{"compound": "intermediate of the gas-phase ligand exchange Rh(EtCp)(CO)2 + AlH3 → RhH(CO)2 + AlH2(EtCp)", "system": "on the singlet surface, new bonds made with the old ones still present", "method": "ωB97X-D3(BJ)", "Al-C distance (bond that the reaction forms) [Å]": 2.11, "Al-C Mayer bond order (bond that the reaction forms)": 0.85}